Calculated properties

TiNbGa₆ [P4/mmm, #123]
functional: HSE06 hybrid DFT
remark: without LO-TO splitting
ω_max(Γ): 285 cm^-1

BaAuZn₂Si [I4mm, #107]
functional: PET-OMat-S (machine-learned potential)
remark: without LO-TO splitting
ω_max(Γ): 238 cm^-1

ZrWO4 [Pc]
functional: DFT-LDA
mean density of states in a window of roughly ±0.4 eV centred on E_F: 0.371 states/eV per atom

Cu₃Zn [P4/mmm, #123]
functional: HSE06 hybrid DFT
average volume per atom: 13 Å^3/atom

LuZr₄ [I4/m, #87]
functional: PET-OMat-S (machine-learned potential)
lowest optical phonon frequency at Γ (imaginary shown as negative): 90.41 cm^-1

La₂PSb [P4/mmm, #123]
functional: DFT (PBEsol)
mean density of states in a window of roughly ±0.2 eV centred on E_F: 0.116 states/eV per atom

CsKAgSb [P21/m], -1.2% biaxial strain in the (001) plane
functional: r2SCAN+D3(BJ)+SOC
average volume per atom: 37 Å^3/atom

Ga₂AlAs₃ [P3m1, #156], (0001) biaxial strain, ε = +1.2%
functional: HSE06 hybrid DFT
average volume per atom: 23 Å^3/atom

ScPdAs [F4̄3m, #216]
functional: WC
average volume per atom: 19 Å^3/atom

CsLiCdSe₂ [I4̄m2, #119], in the unit cell of CsLiCdS₂
functional: DFT-LDA
calculated smallest direct gap: 1.669 eV

Cu₂GeS₄ [I4̄2m, #121]
functional: vdW-DF-cx
mean density of states in a window of roughly ±0.2 eV centred on E_F: 0.779 states/eV per atom

YCu2GeP [I4mm]
functional: HSE06 hybrid DFT
remark: doubtful: it includes the strain energy of another functional's geometry
formation enthalpy: -0.6 eV per atom

CaTiPt₂Sn [I4̄m2, #119]
functional: OFR2
formation enthalpy: -0.8 eV per atom

YPdAg₄ [R3m, #160]
functional: r2SCAN meta-GGA
remark: without LO-TO splitting
ω_max(Γ): 268 cm^-1

In4AlP5 [Imm2]
functional: HSE03
hole effective mass m_h* harmonically averaged over directions: 0.238 m₀

LiZrIrSn [F4̄3m, #216]
functional: DFT-LDA
average volume per atom: 16 Å^3/atom

HfNi3Zn4 [I4/mmm]
functional: DFT (PBEsol)
remark: without LO-TO splitting
ω_max(Γ): 276 cm^-1

ZrTi2MoGe2 [P4mm]
functional: optPBE-vdW
formation enthalpy: -0.5 eV per atom

La₅YAu₄Cd₂ [I4mm, #107]
functional: MACE-MPA-0 (machine-learned potential)
bulk elastic modulus: 57 GPa

Al2In2PAsSb2 [Cm], -1.5% uniaxial strain along [100], other dimensions held
functional: HSE06 hybrid DFT
calculated smallest direct gap: 0.485 eV
E_strain: 2.332 meV/atom
uniaxial normal stress (compression negative): -1.797 GPa

HfMnRuRh [F4̄3m, #216]
functional: r2SCAN meta-GGA
volumetric mass density: 11.76 g/cc
average nearest-neighbor distance: 2.717 Å
a-axis length: 6.275 Å
average Ru-site bond length (8 nearest neighbors): 2.717 Å

Li₄Zr₂Se₃S₃ [Cm, #8]
functional: DFT (PBEsol)
remark: without LO-TO splitting
ω_max(Γ): 444 cm^-1

TaMoSi [Ima2, #46]
functional: r2SCAN meta-GGA
calculated band gap: 0.0 eV

PbZn₃TeSe₃ [Pm, #6]
functional: HSE06 hybrid DFT
formation enthalpy: -0.6 eV per atom